Computed values

- a-In–Ga–Zn–O with cation ratio In:Ga:Zn = 3:1:2, In atom (bonded to 4 O and 1 H; to 5 O without the defect; 1.75 Å from the defect) at interstitial H (charge -1; as H on metal; nearest metals Zn at 1.7 Å, In at 1.8 Å, In at 2.8 Å, In at 2.8 Å and Ga at 3.4 Å): r2SCAN (remark: such values missed their lab check, which had only other elements; a learned potential made the glass; usually not the lowest form at this charge) C_Q (e²qQ/h) of ¹¹⁵In -290 MHz, quadrupolar asymmetry parameter η_Q 0.81
- amorphous In-Ga-O with In:Ga = 3:1, In atom (bonded to 5 O and 1 H; to 6 O without the defect; 2.36 Å from the defect) (the higher in coupling of 2 such) at an O vacancy holding two H (charge +2; as one H on metal and a hydroxyl; the missing O was bonded to 2 In and 2 Ga; nearest metals Ga at 1.8 Å, In at 2.4 Å, Ga at 2.4 Å, In at 2.4 Å and Ga at 3.4 Å): LAK on r2SCAN geometries (remark: such values missed their lab check, which had only other elements; a learned potential made the glass) C_Q (e²qQ/h) of ¹¹⁵In -241 MHz
- a-In–Ga–Zn–O with cation ratio In:Ga:Zn = 2:3:1, In atom (with a share of the trapped electrons; neighbours O at 2.11, 2.14, 2.16 and 2.24 Å; nearest metal In at 2.75 Å; 4.32 Å from the defect) at interstitial H (charge -1; as a hydroxyl; nearest metals Ga at 2.5 Å, In at 2.7 Å, Ga at 2.9 Å, In at 2.9 Å and Ga at 3.1 Å): HSE06 on r2SCAN geometries (remark: such values missed their lab check, which had only other elements; a learned potential made the glass; metals trap two of the electrons, and in HSE06 such forms are almost never as stable as charge +1) C_Q (e²qQ/h) of ¹¹⁵In -136 MHz, quadrupolar asymmetry parameter η_Q 0.80
- amorphous In-Ga-O with In:Ga = 1:1, In atom (bonded to 6 O at 2.10 to 2.27 Å), defect-free, melt-quenched sample 6: r2SCAN with semicore states (remark: such values missed their lab check, which had only other elements; a learned potential made the glass) C_Q (e²qQ/h) of ¹¹⁵In 167 MHz
- amorphous In-Zn-O with In:Zn = 5:1, In atom (bonded to 5 O at 2.05 to 2.50 Å), defect-free, melt-quenched sample 7: LAK on r2SCAN geometries (remark: such values missed their lab check, which had only other elements; a learned potential made the glass) C_Q (e²qQ/h) of ¹¹⁵In 193 MHz
- a-In–Ga–Zn–O with cation ratio In:Ga:Zn = 10:1:1, In atom (bonded to 6 O; to 5 O without the defect; 2.75 Å from the defect) at interstitial H (charge +1; as a hydroxyl; nearest metals Ga at 2.4 Å, In at 2.6 Å, In at 2.8 Å, In at 2.9 Å and Zn at 3.2 Å): HSE06 on r2SCAN geometries (remark: such values missed their lab check, which had only other elements; a learned potential made the glass; includes a lasting rearrangement of the glass) C_Q (e²qQ/h) of ¹¹⁵In -253 MHz
- amorphous In-Ga-O with In:Ga = 1:2, In atom (bonded to 5 O; 3.99 Å from the defect) at interstitial H (charge -1; as a hydroxyl; nearest metals Ga at 2.4 Å, Ga at 2.5 Å, Ga at 2.5 Å, In at 2.9 Å and Ga at 3.2 Å): LAK on r2SCAN geometries (remark: such values missed their lab check, which had only other elements; a learned potential made the glass; metals trap two of the electrons, and in HSE06 such forms are almost never as stable as charge +1) C_Q (e²qQ/h) of ¹¹⁵In -323 MHz
- a-In–Ga–Zn–O with cation ratio In:Ga:Zn = 2:1:2, In atom (bonded to 5 O; 3.29 Å from the defect) at an O vacancy holding two H (charge +2; as one H on metal and a hydroxyl; the missing O was bonded to 1 In, 1 Ga and 1 Zn; nearest metals Ga at 1.7 Å, In at 2.3 Å, Zn at 2.4 Å, In at 3.3 Å and Zn at 3.4 Å): LAK on r2SCAN geometries (remark: such values missed their lab check, which had only other elements; a learned potential made the glass) C_Q (e²qQ/h) of ¹¹⁵In 100 MHz